Formula, System, Functional, Remark, Result
α-quartz SiO2, "interstitial H atom next to a Sn dopant on a Si site, ground-state configuration in each charge state", DFT-HSE06, the supercell may bias an open shell's anisotropy; not checked against measurements, "change in defect formation energy at -1.5% volumetric strain under hydrostatic deformation, charge state 0 100 meV; change in defect formation energy at +1.5% volumetric strain under hydrostatic deformation, charge state 0 -97 meV; change in defect formation energy at -2% biaxial strain in the (001) plane for charge state 0 258 meV; change in defect formation energy at +2% biaxial strain in the (001) plane for charge state 0 -273 meV; ΔE_form (-1% strain, uniaxial stress ∥ [100], q = 0, most stable orientation) 32 meV; ΔE_form (+1% strain, uniaxial stress ∥ [100], q = 0, most stable orientation) -79 meV"
hydroxyl-covered anatase TiO2(001) with a terminal OH density of 4.7 × 10¹⁴ cm⁻², "Ti atom (in C6H15O3Ti; bonded to 3 O, and to 2 O of the surface) of the adsorbed product of the step O-H* + Ti(OEt)4 → O-Ti(OEt)3* + EtOH, at a coverage of 0.78/nm²", PBEsol ΔSCF on r²SCAN+rVV10 geometries, "its lab check passed, but had no case like this; the real surface's full reconstruction is left out; the product may have lower forms; less sure for a transition metal in a compound", XPS chemical shift of Ti 2p3/2 from the substrate component -0.50 eV
amorphous InGaZnO4 surface with OH at an areal density of 6.9 nm⁻², "C atom (in C4H13N2OZr; bonded to 3 H and N; one of 4 alike) of the adsorbed product of the step O-Zr(NMe2)3* + H2O → O-Zr(NMe2)2(OH)* + HNMe2 (earlier: Zr(NMe2)4 binds at O-H and loses NMe2 as HNMe2), at a coverage of 0.86/nm²", r²SCAN ΔSCF on r²SCAN+rVV10 geometries, "its lab check passed, but had no case like this; one small patch, and a learned potential made the glass; the surface is metastable, as it has a lower form; the product may have lower forms", BE(C 1s) relative to E_vac of the surface prior to adsorption (single-line experimental calibration) 290.58 eV
Mg at the Σ3 (111)[1-10] STGB of W (bcc), "replacing W, 1.44 solute atoms per nm²", PBEsol+SOC + Landauer transport, the same calculation in r2SCAN missed its lab check on pure metals' clean boundaries; may not be converged, excess specific resistance relative to the clean boundary 0.010 fΩ m²; area-normalized resistance 1.45 fΩ m²; mean electron reflection probability 53.5 %; Landauer conductance per unit cross-sectional area 0.3682 ×10¹⁵ S/m²